SrCdF4 (11-20) (R-3m) (film thickness 4.0 Å) was studied in LDA, where its CBM depth below vacuum equals 3.10 eV.